DFT results

Nb4ZnLi2O12 (P1, triclinic) was studied in r2SCAN, of the electrons alone, at long wavelengths, where its birefringence equals 0.060 and its refractive index equals 2.247.